DFT results

AgCd8GdHg22S32 [No. 111] was studied in HSE, where its calculated E_gap equals 0.85 eV.
Within HSE, La7O12Y [No. 156] is found to have a calculated E_gap of 5.26 eV.
Within r2SCAN+rVV10, Cd(NH3)4C2O4 [No. 2] is found to have a calculated E_gap of 3.56 eV.
Within HSE06+D3, BaSSrTe [No. 160] is found to have a calculated E_gap of 2.22 eV.
AsPd4S7 [No. 1] was studied in r²SCAN, where its calculated E_gap equals 0.00 eV.
Within HSE, Ca2FO4Ta [No. 62] is found to have a calculated E_gap of 5.65 eV.
NaTaN2 [P41212] was studied in r²SCAN, where its calculated E_gap equals 2.68 eV.
Within HSE, As6Be3Ge2Si [No. 43] is found to have a calculated E_gap of 1.41 eV.